| compound | space group | system | functional | result |
|---|---|---|---|---|
| rhombohedral lanthanum oxyfluoride | - | window: 120 400 | PBEsol | Raman shift of the strongest line from 120 to 400 cm⁻¹ 374 1/cm; differential Raman cross-section per unit volume of the most intense peak between 120 and 400 cm⁻¹ 267.9 10⁻⁹ per cm and steradian; total Raman dS/dΩ (non-LO modes, 120–400 cm⁻¹) 436.7 10⁻⁹ per cm and steradian; fraction of the full spectrum's integrated Raman intensity due to the strongest line from 120 to 400 cm⁻¹ 52 %; maximum zone-center phonon frequency without the nonanalytic correction 453 1/cm |
| Cs2AgI5 | Pmm2 | - | r²SCAN+rVV10 with independent particles and HSE06's gap, at long wavelengths | independent-particle birefringence Δn in the long-wavelength limit 1.742; static refractive index in the independent-particle approximation 2.61 |
| vacancy-ordered double perovskite cesium hexabromopalladate(IV) | - | - | r2SCAN | electric field gradient V_zz at the Br site 56.70 10²¹ V/m²; Br quadrupolar asymmetry parameter η_Q 0.00; NQR transition frequency ν(⁷⁹Br) 211.6 MHz; ⁷⁹Br nuclear quadrupole coupling constant 423.2 MHz |
| MgPd2Al | Fm-3m | - | PBEsol | magnetic moment 0.0 Bohr magnetons per atom |